First-principles data

We ran DFT (PBEsol) on the band of the Si-O stretch of OH bonded to Si (mixed with the motion of the slab's own bonds; 4 modes per cell) at the reacting site before the step Mg-O-H* + HfCl4 → Mg-O-HfCl3* + HCl (earlier: MgCp2 binds at O-H and loses Cp as CpH, then H2O replaces the grafted group's Cp with OH, releasing CpH) on low-cristobalite SiO₂(101) (single-silanol coverage: 4.9 nm⁻²) (1.6 nm² surface cell) (remark: not checked against measurements; other bonds also changed, which the equation doesn't show) and found that its infrared intensity per cell for polarization perpendicular to the surface is 220 km/mol.